Calculated properties

[PBEsol at r2SCAN's lattice] alpha-SnO, point defect N_O, charge -1, S4 but nearly D2d symmetry: average N–Sn bond length over 4 bonds to the defect N = 2.175 angstrom